pristine β-Si3N4(0001), etch step *NH + HF(g) → F (on 1 Si) + *NH-H (HF splitting its H-F bond; once the site has reacted with 1 HF), periodic slab with a lateral area of 1.50 nm²; HSE06-D3(BJ)//r²SCAN+rVV10 (remark: the surface is metastable, as it has a lower form); theoretical band gap of the thin slab before the reaction step, including surface states 3.70 eV; pre-reaction highest occupied energy level of the slab with respect to vacuum -6.75 eV; lowest unoccupied level of the slab relative to the vacuum level before reaction -3.05 eV; theoretical gap between the highest occupied and lowest unoccupied levels of the thin slab with adsorbed products, including surface states 3.46 eV
gas-phase dissociation SiCl3(dmp) → SiCl3 + dmp, dmp: 3-dimethylaminopropyl; PBE0-D3(BJ)//ωB97X-D3(BJ) (remark: not checked against measurements); bond dissociation energy (BDE) at 0 K 3.78 eV
Si(110):Cl, reaction GeH4(g) + Cl* → GeH3* + HCl(g) (exchange with a surface group; the two bonds swap partners) at a surface Si atom, 1.25 nm² slab cell; RPBE//r²SCAN+rVV10 (remark: not checked against measurements; includes a rearrangement after desorption; includes the strain of a crowded layer); max(Ej − Ei) over all states i and later states j of the reaction path, including the desorbed state 4.26 eV
gaseous Sc(MeCp)3, name: tris(methylcyclopentadienyl)scandium; binary-encounter-Bethe (BEB) theory on Hartree-Fock orbitals with an ωB97M-V threshold (remark: not checked against measurements; Hartree-Fock's electronic state may differ from DFT's); σ_ion (total, electron impact, 8 eV) 0.400 Å²; σ_ion (total, electron impact, 10 eV) 2.22 Å²; σ_ion (total, electron impact, 12 eV) 4.62 Å²; σ_ion (total, electron impact, 15 eV) 8.42 Å²; σ_ion (total, electron impact, 20 eV) 17.3 Å²; σ_ion (total, electron impact, 30 eV) 30.6 Å²
rutile GeO2 in P4_2/mnm, No. 136, defect pair of an oxygen vacancy and nitrogen at the oxygen position, charge +2, spin 1/2, about C2v symmetry, nucleus: Ge with 4 O at 1.76 to 1.88 Å and 1 N at 1.86 Å, 1.86 Å from the atom with the most spin, mean of 2 alike; HSE06 (remark: the isotropic part lacks core polarization); ⁷³Ge A-tensor principal component with the smallest absolute value 21.8 MHz; ⁷³Ge A-tensor principal component (second largest in magnitude) 22.1 MHz; ⁷³Ge principal hyperfine coupling constant (largest in magnitude) 23.4 MHz
WOCl3⁻(g) → WOCl2(g) + Cl⁻(g); ωB97M-V//ωB97X-D3(BJ) (remark: not checked against measurements; a ground state's spin is unsure); energy of dissociation at 0 K 2.68 eV
gas-phase dissociative ionization e⁻ + CH2=C=O → CH2C⁺ + O + 2 e⁻, parent molecule: ketene; ωB97M-V//ωB97X-D3(BJ); thermochemical reaction threshold ΔE(0 K) 18.49 eV
SiI2OCH3 adsorbed on Si-terminated ZrSi2(021) (axes c < a < b); RPBE//rev-vdW-DF2 (remark: the same calculation in rev-vdW-DF2 missed its lab check); formation energy w.r.t. CH4(g), H2O(g), SiH4(g), HI(g) and H2(g) -1.06 eV
Si–N bond cleavage in the silicon nitride cluster model Si(NH2)2(OH)-NHSiH3 by HF with H3PO4 in aqueous solution, reactants plus 3 explicit H2O, preformed etchant complex conc. 1 M, associative mechanism; r²SCAN-D4/SMD//B3LYP-D4 (remark: this method missed its lab check; in ωB97M-V/SMD it lies below a neighboring minimum, so is no barrier from that side); G_rel of the 3rd TS (2 H transfers, T = 25 °C, separated reactants as reference) -83.5 kJ mol⁻¹
A-La2O3, zinc at the lanthanum position, total magnetic moment 2 μB for q = +1 and 1 μB for q = 0; HISS (remark: the same atoms are lower as another defect; such values missed their lab check); Franck–Condon energy EFC in final charge state +1, from the ground-state geometry of initial charge state 0 1.12 eV; S (q = +1, from the q = 0 geometry) 41; effective phonon energy at charge +1, +1/0 configuration coordinate 23 meV; Franck–Condon energy EFC in final charge state 0, from the ground-state geometry of initial charge state +1 1.23 eV; S (q = 0, from the q = +1 geometry) 42; effective phonon energy at charge 0, +1/0 configuration coordinate 25 meV
reactant complex (RC) for HfCl4 + Si(OH)(OSiH3)3 → Hf(OH)Cl3 + SiCl(OSiH3)3 in the gas phase, singlet; second reactant: a molecular model of a lone silanol; surface modeled: silica; ωB97X-D3(BJ); r_Si–Cl (bond formed during the reaction) 3.48 angstrom; MBO of the Si–Cl bond that forms in the reaction 0.04
tetragonal polymorph of ZrO2 (P42/nmc), pinned to the (001) surface mesh of the polar phase at -1% biaxial strain, own lowest-energy film orientation; r2SCAN (remark: the same calculation in r2SCAN+rVV10 missed its lab check); εr^S (static, mean) 49.5; static relative permittivity perpendicular to the film plane, strain held fixed, 4-fold axis lying in the plane 69.2; ε_min^S (static, smallest principal value) 17.9; intermediate principal static κ at fixed strain 61.3; maximum principal value of the clamped static dielectric tensor (constant strain) 69.2
aqueous-phase rupture of the Si–O linkage by the OH⁻ ion in a silylated oxide or low-permittivity film modeled as the cluster SiF3-OSi(CH3)3, plus 3 explicit H2O, etchant conc. 1 M, proceeding associatively; ωB97M-V/SMD//B3LYP-D4 (remark: this method missed its lab check; no saddle was found, so a constrained structure stands in for it); G(TS1) − G(separated reactants) for Si–O bond formation with H transfer at 25 °C 34.9 kJ mol⁻¹
gas-phase ion-pair formation e⁻ + Ru(chd)(CO)2 → Ru(chd)(CO)⁻ + CO⁺ + e⁻, chd: 1,3-cyclohexadiene; ωB97M-V//ωB97X-D3(BJ) (remark: not checked against measurements); thermochemical reaction threshold ΔE(0 K) 15.25 eV
reaction Ru(dmbd)(CO)3* + O* → Ru(CO)3* + CH3C(CH2)C(CH2)(CH3)O* on Ru(10-11), dmbd: 2,3-dimethylbutadiene; optB88-vdW//rev-vdW-DF2 (remark: the same calculation in rev-vdW-DF2 missed its lab check; a much lower path may exist); Ea relative to separately adsorbed reactants 2.03 eV
a-Al2O3 with a surface OH coverage of 7.2 per nm², reaction Ru(tmm)(CO)3 → Ru(tmm)(CO)2* + CO (Ru(tmm)(CO)3 = tricarbonyl(trimethylenemethane)ruthenium) at a full inhibitor layer of bis(dimethylamino)dimethylsilane (bound by SiMe2(NMe2)2 + H* → SiC4H12N* + C2H7N; 1.8 per nm²), in-plane cell area 1.11 nm², pressure of the gas 10 Pa; transition-state theory on ωB97M-V//r²SCAN+rVV10 (remark: not checked against measurements; from a constrained structure, not a true saddle; one patch of a glass that a learned potential made; the slab has a lower form; with estimated vibrations); decadic logarithm of the rate coefficient in s⁻¹ for reaction out of the adsorbed state at 250 °C -8.9
bare β-Ga2O3 (010) surface, surface Ga atom (bonded to 3 O, and to O of the adsorbate; 0.1 Å below the adsorbate-free surface's top heavy atom; Ga-O 1.76 to 1.87 Å, Ga-adsorbate O 1.92 Å) beside reacted acetic acid (split into C2H3O2 (on Ga) and H (on O)), θ = 0.73 nm⁻²; HSE06 ΔSCF on r²SCAN+rVV10 geometries (remark: its lab check passed, but had no case like this; the surface is metastable, as it has a lower form; other products may be lower); Ga 2p3/2 chemical shift referenced to the substrate's own Ga 2p3/2 line -0.13 eV
otherwise clean Si(001) 2×1 surface with one Sb atom in the nearest equivalent outermost-layer site not bonded to the site, reaction H* + H* → H2(g) (recombinative desorption) at neighbouring atoms of two dimers in one row (Si-H and Si-H), 2.36 nm² slab cell; rev-vdW-DF2//r²SCAN+rVV10 (remark: r2SCAN+rVV10 missed its lab check on barriers; a bare dimer is flat rather than buckled in some state); E_act 2.04 eV; Ea,rev (from adsorbed products) 0.05 eV
α-quartz SiO2, defect pair of fluorine at an interstitial site and fluorine at the oxygen position, defect charge of 0; r2SCAN; Bader charge on a single O atom at 3.5 Å from the defect centre -1.61 e; average net Bader charge of 2 oxygen atoms at a distance of 3.7 Å from the defect centre -1.61 e; average net Bader charge of 2 oxygen atoms at a distance of 4.2 Å from the defect centre -1.61 e; Bader charge on a single Si atom at 4.3 Å from the defect centre 3.23 e; Bader charge on a single O atom at 4.4 Å from the defect centre -1.61 e; Bader charge on a single O atom at 4.5 Å from the defect centre -1.61 e
sulfur substituted for aluminum at the coincidence interface of NiAl(110) and oxygen-terminated alpha-quartz SiO2(0001), substituting for Al 1.8 Å from the interface plane, one solute atom per 1.74 nm², matched at 15:8 surface cells, rotated by 30°, SiO2 strained by 2.9% and 0.8%; r2SCAN (remark: not checked against measurements; an idealized interface, with no sites tried inside the SiO2; the partner has distorted; the solute has traded sites with a host atom; the solute relaxes over 1 Å off that site); bulk-to-segregation-site energy difference for the solute, substitutional in bulk NiAl as reference (negative = exothermic segregation) -2.81 eV
amorphous In-Ga-Zn-O (In:Ga:Zn = 3:1:2), O atom (bonded to 3 In and 1 Zn; 3.21 Å from the defect) at interstitial H (charge +1; as a hydroxyl; nearest metals Zn at 2.3 Å, Ga at 2.4 Å, Zn at 2.7 Å, In at 2.8 Å and Ga at 2.9 Å); r2SCAN (remark: such values missed their lab check; a learned potential made the glass); C_Q(¹⁷O) 2.08 MHz; asymmetry parameter of the nuclear quadrupole interaction 0.63
gas-phase dissociation Hf(NMe2)2(OH)2⁺ → Hf(NMe2)(OH)2⁺ + NMe2; ωB97M-V//ωB97X-D3(BJ) (remark: not checked against measurements); energy of dissociation at 0 K 2.78 eV
the gas-phase ligand exchange WOF4 + Al(CH3)3 → WO(CH3)F3 + Al(CH3)2F; transition-state theory with Eckart tunneling on ωB97M-V//ωB97X-D3(BJ) (remark: not checked against measurements; overstated, as the saddle lies below the reactants); log10 k at 100 °C (high-pressure limit, k in cm³ molecule⁻¹ s⁻¹) -10.0; log10 k at 200 °C (high-pressure limit, k in cm³ molecule⁻¹ s⁻¹) -10.9; log10 k at 300 °C (high-pressure limit, k in cm³ molecule⁻¹ s⁻¹) -11.6; log10 k at 400 °C (high-pressure limit, k in cm³ molecule⁻¹ s⁻¹) -12.0
Ir vacancy diffusion along the Σ3(112)[1-10] symmetric tilt grain boundary in CsCl-type IrAl; RPBE (remark: not checked against measurements); Em along [1-10] 3.39 eV; Em along [11-1] 3.57 eV; lowest-direction migration energy relative to bulk -0.85 eV; migration barrier in the easiest direction minus the bulk's, plus the segregation energy -0.63 eV
CaAu in Cmcm, No. 63, r2SCAN-optimized geometry with lattice parameters a < c < b; PBEsol + Boltzmann transport with a constant relaxation time (remark: the same calculation in r2SCAN missed its lab check on Hall coefficients for a constant mean free path; a component's sign depends on the scattering that is assumed); low-field ordinary Hall constant at 295 K for a field applied along the a direction (positive if hole-like) -0.640 ×10⁻¹⁰ m³/C; ordinary Hall coefficient R0 at 295 K in a weak field parallel to b (negative for electron-like carriers) 0.300 ×10⁻¹⁰ m³/C; weak-field ordinary Hall constant at 295 K for a c-axis field (positive if hole-like) 0.300 ×10⁻¹⁰ m³/C; ordinary Hall effect (OHE) coefficient averaged over orientations at 295 K (weak field, negative for electrons) -0.013 ×10⁻¹⁰ m³/C
gas-phase dissociation Htriaz → (CH3)2CHNNNH + iPr, parent molecule: 1,3-diisopropyltriazene; ωB97M-V//ωB97X-D3(BJ) (remark: not checked against measurements); bond dissociation energy (BDE) at 0 K 3.30 eV
amorphous InGaZnO4 with 6.9 OH per nm², Ta atom (in Cl4Ta; bonded to 4 Cl, and to 2 O of the surface) of reacted TaCl5 (split into Cl4Ta (on In and O) and Cl (on Ga)), coverage 0.86 per nm²; PBEsol ΔSCF on r²SCAN+rVV10 geometries (remark: not checked against measurements; one small patch, and a learned potential made the glass; the surface is metastable, as it has a lower form; other products may be lower; less sure for a transition metal in a compound); Ta 4f7/2 core-level shift with respect to Ta bound to 5 Cl atoms in gaseous TaCl5 -2.58 eV
N2/CoSi(100) adsorption system (Co/Si-terminated, 9.4 SiCl/nm² preadsorbed), simulation cell of 1.17 nm² in the surface plane; RPBE//rev-vdW-DF2 (remark: the same calculation in rev-vdW-DF2 missed its lab check on clean surfaces); adsorption energy ΔE_ads (exothermic negative) 0.03 eV
HfO2 (polar orthorhombic Pca2₁) doped with Al on 6.25% of the cation sublattice and charge-balanced by vacancies on 1.56% of O sites, (001) film, -3% biaxial strain, one Hf30Al2O63 SQS; PBEsol (remark: not checked against measurements); εr^S (static, mean) 22.2; ε⊥ (static, normal to the film plane, fixed strain) 26.2; average high-frequency dielectric constant ε∞ 5.07; εaa(0) at fixed strain, a being the long axis 18.7; low-frequency dielectric constant along [010], clamped cell 21.8; low-frequency dielectric constant along [001], the polar axis, at constant strain 26.2
gaseous HfCl4 in the saturated vapor over solid HfCl4, chain structure, space group P2/c, 2 formula units per primitive cell; r²SCAN+rVV10//rev-vdW-DF2 (remark: the same calculation in rev-vdW-DF2 missed its lab check on differences between like compounds; melting and decomposition are ignored); yi at T_sat(1 Torr) 1
Y/Nb co-substituted Pca2₁ ZrO2 (Y on 3.12% of cation sites, Nb on 3.12% of cation sites), zero external stress, random alloy modelled by one Zr30YNbO64 SQS; HSE06 on r²SCAN+rVV10 geometries (remark: not checked against measurements); theoretical energy band gap (counting any defect levels) 4.66 eV
face-centred cubic rhodium with a clean, flat (310) surface, primitive 2D unit cell of the surface; PBEsol + Boltzmann transport (remark: the same calculation in r2SCAN missed its lab check); 1 − p, with p the Fuchs specularity parameter (0 for specular reflection) 0.839; surface-scattering contribution to the resistivity–thickness product per surface, thick-film limit, averaged over current directions 5.45 μΩ cm nm; thickness-normalised excess resistivity Δρ·d for one surface of a thick film, current in the [001] direction 5.58 μΩ cm nm; thickness-normalised excess resistivity Δρ·d for one surface of a thick film, current in the [1-30] direction 5.31 μΩ cm nm; degree of diffuse electron scattering 1 - p without relaxation (0 when purely specular) 0.824; resistivity size-effect coefficient per surface, Δρ × t, thick-film limit, diffuse limit (p = 0) 6.49 μΩ cm nm